Cu diffusion along the coincidence interface of Ir(111) with Ti-terminated TiN(111), matched at 16:13 surface cells, rotated by 13.9°, TiN strained by 0.8% and 0.8%; r2SCAN meta-GGA (remark: this method missed its lab check; an idealized interface; metastable, as the host can rebuild around the defect); activation energy including any defect formation (along [-101]): 3.78 eV; activation energy including any defect formation (along [1-21]): 3.78 eV; activation energy in the easiest direction minus the bulk's: -0.24 eV; activation energy in the easiest direction minus the bulk's, plus the segregation energy: -0.52 eV
H migration along the Σ9 (114)[1$\bar{1}$0] symmetric tilt GB of bcc W; RPBE (remark: the same calculation in r2SCAN missed its lab check); activation energy including any defect formation (along [1-10]): 0.23 eV; activation energy including any defect formation (along [22-1]): 1.07 eV; activation energy in the easiest direction minus the bulk's: 0.03 eV; activation energy in the easiest direction minus the bulk's, plus the segregation energy: -0.99 eV
Al diffusion along the Σ11 (113)[1-10] symmetric tilt grain boundary in bcc Mo; RPBE (remark: the same calculation in r2SCAN missed its lab check); activation energy including any defect formation (along [1-10]): 1.79 eV; activation energy including any defect formation (along [33-2]): 2.76 eV; activation energy in the easiest direction minus the bulk's: -2.19 eV; activation energy in the easiest direction minus the bulk's, plus the segregation energy: -2.57 eV
O diffusion along the Σ17 (410)[001] symmetric tilt grain boundary in fcc Cu; RPBE (remark: the same calculation in r2SCAN missed its lab check); activation energy including any defect formation (along [001]): 0.33 eV; activation energy including any defect formation (along [1-40]): 1.06 eV; activation energy in the easiest direction minus the bulk's: -0.14 eV; activation energy in the easiest direction minus the bulk's, plus the segregation energy: -1.24 eV
O diffusion along the (21-31) twin boundary in hcp Ru; DFT (PBEsol) (remark: the same calculation in r2SCAN missed its lab check); activation energy including any defect formation (along [-12-1-3]): 0.58 eV; activation energy including any defect formation (in the plane, perpendicular to [-12-1-3]): 1.75 eV; activation energy in the easiest direction minus the bulk's: -0.46 eV; activation energy in the easiest direction minus the bulk's, plus the segregation energy: -2.66 eV
Si diffusion in bulk Ir; DFT (PBEsol) (remark: the same calculation in r2SCAN missed its lab check); activation energy including any defect formation: 3.60 eV